1. O2 molecule at an interstitial site in amorphous InGaZnO with an In:Ga:Zn ratio of 2:1:3, at a site beside a void where it rests at charge 0 as a triplet O2 molecule, with O bonded to Zn at 2.15 Å, and O bonded to no metal, Fermi level at the conduction band minimum, against O2 gas: HISS (remark: a learned potential made the glass; not checked against measurements, and a related check on crystals missed; without dispersion; one site in one model) defect formation energy, q = 0 1.50 eV, defect formation energy, q = -1 0.27 eV, defect formation energy, q = -2 -0.02 eV
2. the gas-phase reaction LaCl3(NH2Me) → LaCl3 + MeNH2: a collision-limit estimate on ωB97M-V//PBE0-D3(BJ) (remark: not checked against measurements) log10(k∞,max/s⁻¹) at 200 °C 3.9, log10(k∞,max/s⁻¹) at 300 °C 6.4, log10(k∞,max/s⁻¹) at 400 °C 8.1
3. the reaction SiClI3* → SiI3* + Cl* on Si-terminated C54-TiSi2(111): r²SCAN+rVV10//rev-vdW-DF2 (remark: not checked against measurements) ΔE_r (each adsorbed species calculated separately) -0.89 eV
4. dissociation of adsorbed CH2N into CH2* and N* on Al-terminated Al3Ta(110): rev-vdW-DF2 r(C···N) of the scissile bond in the transition structure 2.00 Å, magnitude of the imaginary vibrational wavenumber at the saddle point, slab kept rigid 519 cm⁻¹, net atomic Bader charges summed over the adsorbate in the transition state -2.73 e, zero-point energy correction to the forward activation energy -0.11 eV
5. amorphous SiO2 surface with an OH density of 4.1 nm⁻², hexafluoroacetylacetone (enol) adsorbed, 1.45 nm² cell, gas at 10 Pa: transition-state theory on r²SCAN+rVV10 (remark: not checked against measurements; one patch of a glass that a learned potential made; the slab has a lower form) base-10 logarithm of the equilibrium fractional coverage of the intact adsorbate at 250 °C, without reactions -6.3
6. Al in Fm-3m, interstitial H paired with interstitial O, 108-site supercell, 3.43 Å apart, sharing no host neighbours, H beside 4 Al, O beside 4 Al: DFT (r2SCAN) change in relaxation volume upon pair formation 0.0 Å3, greatest distance moved by a host atom 0.15 Å, net Bader charge of hydrogen -1.16 e, minimum H-Al distance 1.84 Å, net Bader charge of oxygen -1.86 e, minimum O-Al distance 1.87 Å
7. Ca3Ni4Ga4 in I-43m, r2SCAN structure: DFT (r2SCAN) mean Fermi velocity v_F 3.96 ×10⁵ m/s
8. 3R-MoS2 in R3m, Fe on Mo's site: DD-RSH-CAM (remark: this method missed its lab check on levels) zero-phonon line for hole capture in charge state -2 0.91 eV, lattice relaxation energy for hole capture by the -2 charge state 0.06 eV, free-to-bound emission peak (radiative hole capture, initial q = -2) 0.86 eV, luminescence band width at 300 K for capture of a hole by the defect with charge -2 0.13 eV
9. Si(111), with one H on each top Si atom, etch step I2(g) → I (on its neighbour I) + I (on the site's own Ge), with the surface's Ge-I parted, which frees I2 (the first reaction of I2 near the Ge-Si back bond of (*Si)GeI3), 1.15 nm² cell: RPBE//r²SCAN+rVV10 (remark: r2SCAN+rVV10 missed its lab check on barriers; another bond may react more easily) ΔE‡ relative to the adsorbed state 0.87 eV, transition-state energy relative to the separated reactants 1.01 eV, activation energy of the reverse reaction 0.89 eV, overall barrier (largest rise from any state to a later one) 1.01 eV
10. gaseous AgCl(NMe3): PBE0-D3(BJ) permanent dipole moment 9.35 D, ε_HOMO -6.76 eV, calculated energy difference between the LUMO and the HOMO 5.98 eV, vibrational zero-point energy 325.8 kJ/mol, S°(298 K) 382 J/(mol K), strongest infrared absorption peak, harmonic wavenumber 3005 cm⁻¹
11. the aqueous cleavage of the Si-N bond of Si(NH2)2F-NHSiH3 (a cluster model of silicon nitride) by water (helped by acetic acid), 3 further explicit waters, etchant at 1 mol/L, an alternative to the lowest path found, associative path: ωB97M-V/SMD//B3LYP-D4 (remark: this method missed its lab check; ωB97M-V's Si-N barriers are far below those from measured etch rates) Gibbs free energy barrier at 25 °C (largest rise from the reactants or any preceding minimum) 34.1 kJ/mol
12. gaseous Rh(iPr-amd), name: (N,N'-diisopropylacetamidinato)rhodium: r²SCAN-D4//ωB97X-D3(BJ) (remark: a ground state's spin is unsure) E_el(S = 1) − E_el(S = 0) 0.06 eV